We ran HSE06 at r2SCAN's lattice on a nitrogen substitutional (N_Si) in Si (charge -1, C3v symmetry, local vibrational mode: the only one, 2-fold degenerate) and found that its ω_harm (64-site cell, 1 k-point) is 703 cm^-1. We ran rev-vdW-DF2 on the band of the N-C stretch of CH2 bonded to C and N (mixed with the rock of CH3 bonded to C; the lower in wavenumber of 2 such; one mode per cell) at the reacting site after the step O-H* + Hf(NEtMe)4 → O-Hf(NEtMe)3* + HNEtMe on α-cristobalite SiO₂(101) surface with 4.9 single silanol groups per nm² (simulation cell of 1.6 nm²) (remark: such values missed their lab check in r2SCAN+rVV10; the product may have lower forms) and found that its wave number (harmonic) is 840 cm^-1.